Computed values

monoclinic intermetallic La2MgPt2Zn3 (100) surface [Cm], terminated by half a layer of La over MgZn
functional: DFT-r2SCAN
work function: 3.0 eV

Cu2ZnGeTe4 [I-42m], (110) surface, ending in ZnGeTe2 over Cu2Te2
functional: r²SCAN+rVV10
work function: 5.3 eV

cubic intermetallic MnCo (110) surface [Pm-3m], terminated by MnCo over MnCo
functional: DFT-r2SCAN
work function: 4.3 eV

LaCo6Si4 [P-6m2], (10-10) surface, ending in La over Co
functional: DFT-r2SCAN
work function: 2.4 eV

Sr2Zn4InGe3 [P-4m2], (001) surface, ending in Sr over Ge
functional: DFT-r2SCAN
work function: 2.1 eV

triclinic CaP3 (calcium triphosphide) [P-1], (100) surface, terminated by half a layer of P over Ca
functional: DFT-r2SCAN
work function: 3.6 eV

Gd2CBr [P63/mmc], (10-11) surface, ending in Br over Gd and C
functional: DFT-r2SCAN
work function: 2.4 eV

La2Ni7 [R-3m], (10-11) surface, ending in La over Ni, La and Ni
functional: DFT-r2SCAN
work function: 2.8 eV